PBEsol gives the (10-10) surface of Zr6PdTe2 [P-62m] (20.0 Å film) a DOS within ~0.2 eV of EF of 0.935 states/eV per atom.
OFR2 gives Y2LuAu5 [Amm2] (remark: doubtful: the cell and its end members may not have kept one structure) a ΔH_mix relative to Y₃Au₅ (P-62m) and Lu₃Au₅ (P-62m) of -2.688 meV/atom.
HISS predicts that cinnabar-type mercury selenide [P3₂21] has a computed largest Eg near the Fermi energy of 1.808 eV and a computed HOMO-LUMO gap of 1.808 eV. Experiment gives HgSe (F-43m) a band gap of 0.0 eV (zero-gap material).
HSE06 gives neutral O in an interstitial position (Oᵢ) in Au5 Cr1 [Cmmm] (Au-rich case, periodic cell with 24 atoms) (remark: doubtful: it includes the strain energy of another functional's geometry) a ΔEf of 2.17 eV.
PBEsol predicts that Mo1 N4 Sc3 (110) [P2/c] (film thickness 7.9 Å) has a computed min. direct gap of 0.265 eV.
r2SCAN gives the (110) surface of Ti5Mn4Cu [P4/mmm] (8.4 Å film) (remark: doubtful) a DOS within ~0.2 eV of EF of 0.837 states/eV per atom, a spin polarization near the Fermi level of -42.94 % and a largest atomic spin magnetic moment of 3.413 μ_B.
PBEsol predicts that Ba1 Ga1 (100) [I4/mmm] (film thickness 14.6 Å) has a computed energy band gap of 0.00 eV.
r2SCAN predicts that the (010) surface of La2ZnSi [P21/m] (6.2 Å film) has an average nearest-neighbor distance of 2.798 Å, an extent of the slab's atomic coordinates along the surface normal of 4.237 Å and a shortest interatomic distance of 2.511 Å.
rVV10 gives a neutral Mn-on-I antisite (MnI) in Ge1 I6 Mn2 [P-31m] (27 atoms per supercell) (remark: not the ground state) a net spin magnetization integrated over the cell of 32 μ_B and a largest atomic spin magnetic moment of 4.495 μ_B.
BLYP gives neutral O in an interstitial position (Oᵢ) in Ag4 Ge2 Sr1 [P2/m] (28-site supercell, all Δμ = 0 relative to the elemental phases) (remark: doubtful: it includes the strain energy of another functional's geometry) a ΔEf of -1.17 eV.
SevenNet-0 (machine-learned potential) predicts that ScAlGeSe [I-4m2] has a maximum phonon frequency at Γ (simulation cell) of 302.3 cm⁻¹.
r²SCAN+rVV10 predicts that Cs1 S2 Sc1 (11-20) [P6₃/mmc] (film thickness 9.6 Å) has an ionization potential of 4.19 eV.